Calculated properties

Task: estimate the r²SCAN result for the Au4BaLa(11-20) surface (No. 191) (9.5 Å film).
Answer: work function 3.3 eV

Q: What does HSE06 give for Si replacing P in a sheet of O8P2W (1 in 6)?
A: The net spin moment of the cell is 1 μB.

Q: What does HSE06 give for Ta replacing Np in rock-salt neptunium monotelluride (1 in 16)?
A: The net spin moment of the cell is 63.35 μB and the largest spin moment on one atom is 4.061 μB.

Q: What does r²SCAN give for neutral H at an interstitial site in BaGa6Ni4 (No. 187) (33-atom cell, from the pure elements) (remark: doubtful: a label or description may not fit the structure that was computed)?
A: The formation energy is 0.0 eV.

Task: estimate the SevenNet-0 (machine-learned potential) result for In replacing Zn in AuCu4Zn4 (No. 139) (1 in 12).
Answer: substitution energy 0.5 eV

Q: What does HISS give for a sheet of RhTeBr (P3m1) (2 layers)?
A: The calculated smallest direct gap is 2.445 eV.

Q: What does optB88-vdW give for La2Pd2SiGe3 (Amm2) (remark: doubtful: it includes the strain energy of another functional's geometry)?
A: The formation energy is -0.8 eV/atom.

Q: What does r²SCAN give for a slab model of the (10-10) surface of AsPdRh (about 11 Å thick (on the ordered crystal's own axes), with Cu for the outermost Pd)?
A: The density of states within about 0.2 eV of the Fermi level is 0.410 states/eV per atom.

Task: estimate the r2SCAN+SOC result for the Ti4W(0 0 1) surface (No. 11) (6.9 Å film) (remark: doubtful: it includes the strain energy of another functional's geometry).
Answer: surface energy 2.0 J/m2

Task: estimate the r2SCAN+D3(BJ) result for Cs replacing Ba in BaCuSe3Y (No. 63) (1 in 6).
Answer: calculated widest gap near the Fermi level 1.358 eV and calculated gap between filled and empty levels 0.000 eV

Q: What does PET-OMat-S (machine-learned potential) give for CdGd3Pd3Sn2 (No. 38)?
A: The formation energy is -0.8 eV/atom.

Task: estimate the r2SCAN+rVV10 result for the AlGa2InO6(0 0 1) surface (No. 15) (10.4 Å film) (remark: doubtful: it includes the strain energy of another functional's geometry).
Answer: surface energy 1.7 J/m2

Q: What does HISS give for the GeRu5Ti4(1 1 0) surface (No. 123) (8.6 Å film) (remark: doubtful)?
A: The density of states within about 0.2 eV of the Fermi level is 0.351 states/eV per atom.

Task: estimate the HISS+SOC result for a (010) film of TaWMo2 (about 9 Å thick (on the ordered crystal's own axes), with Ti for the outermost Mo).
Answer: work function 4.9 eV

Q: What does r2SCAN+D3(BJ) give for HfS2Se2Sn (No. 10)?
A: The lattice constant a is 6.098 Å, the lattice constant b is 3.697 Å, the lattice constant c is 6.532 Å, the density is 5.863 g/cm³, the mean distance to the nearest neighbour is 2.599 Å and the mean distance from Sn to its 6 nearest neighbours is 2.658 Å.

Task: estimate the vdW-DF3-opt1 result for N substituting for C in TiCrC2 (P63/mmc) (1 in 16).
Answer: density of states within about 0.4 eV of the Fermi level 0.275 states/eV per atom

Q: What does LDA give for Cu replacing Co in CoNi (No. 166) (25% Cu)?
A: The density of states within about 0.4 eV of the Fermi level is 1.284 states/eV per atom, the spin polarisation near the Fermi level is -53.66 %, the net spin moment of the cell is 6.93 μB and the largest spin moment on one atom is 1.570 μB.

Task: estimate the r2SCAN+rVV10 result for Fe substituting for Ni in Rh7Ni2 (P-31m) (1 in 6).
Answer: substitution energy -0.5 eV

Task: estimate the HSE03 result for the AlAsGa2Te3(0 1 0) surface (No. 8) (6.1 Å film).
Answer: ionization energy 4.9 eV

Task: estimate the PET-OMat-S (machine-learned potential) result for C2PSnTi4 (No. 187) (remark: without LO-TO splitting).
Answer: highest zone-center phonon frequency 590 cm-1

Task: estimate the r²SCAN result for Ca2InPd (No. 123).
Answer: formation energy -0.6 eV/atom

Task: estimate the PET-OMat-S (machine-learned potential) result for ScV3Ir12 (Im-3m).
Answer: formation energy -0.5 eV/atom

Task: estimate the r2SCAN+rVV10 result for a sheet of TaCoTe5 (Cmcm) (2 layers).
Answer: calculated band gap 0.0 eV

Q: What does r2SCAN+D3(BJ) give for a neutral In vacancy defect (site 3 of 4) in Ga2In4SSe5 (No. 156) (36-atom cell)?
A: The mean outward shift of the defect site's first shell of neighbours is -0.787 Å and the largest shift of a host atom is 1.352 Å.